Calculated properties

Compound	Case	Functional	Remark	ZPE(TS) − ZPE(IS) [eV]
Pt(111) with 3.7×10¹⁴ Cl/cm² on its terrace	etch step *PtCl3 + *Cl → PtCl4(g) (the Pt is an adatom, and takes Cl from the terrace), surface unit cell of 1.07 nm²	r2SCAN+rVV10	its electronic state is in doubt	-0.01